crystal & system & method & result \\
\hline
Ta(CH$_3$)$_2$(NH$_2$)Cl$_2$···NH$_3$ precursor complex on the gas-phase protolysis pathway to Ta(CH$_3$)(NH$_2$)$_2$Cl$_2$ + CH$_4$ & S = 0 & ωB97X-D3(BJ) & r(Ta–C) of the scissile bond 2.20 Å; Ta-C Mayer bond order (bond broken by the reaction) 1.03; r(H–N) of the scissile bond 1.01 Å; H-N Mayer bond order (bond broken by the reaction) 0.96; tantalum–nitrogen distance for the bond that the reaction forms 2.38 Å; MBO of the Ta–N bond that forms in the reaction 0.39 \\
protonolysis reaction Ta(CH$_3$O)$_2$(CH$_3$)Cl$_2$(g) + CH$_3$OH(g) → Ta(CH$_3$O)$_3$Cl$_2$(g) + CH$_4$(g) & - & ωB97X-D3(BJ) & length of the reacting Ta–C bond in the first reactant 2.13 Å; Mayer bond order (MBO) of the reactive Ta–C bond in the first reactant 1.10; atomic charge of Ta in the first reactant from Hirshfeld population analysis 0.71 e; reacting H-O bond distance in reactant 2 0.96 Å; H-O Mayer BO (reacting bond, reactant 2) 0.98 \\